Calculated properties

With r2SCAN+rVV10 on rev-vdW-DF2 geometries, we obtain for an ordered monolayer of the thiol C18H38S (R-SH → RS* + ½ H2, R = octadecyl) on bare (100) surface of TiC (5.36 molecules/nm², 1 per cell) (remark: not checked against measurements) an energy change per molecule on reaction of the gas with the uncoated surface (negative if energy is released) of -2.08 eV and a substrate workfunction (WF) before SAM deposition of 4.54 eV.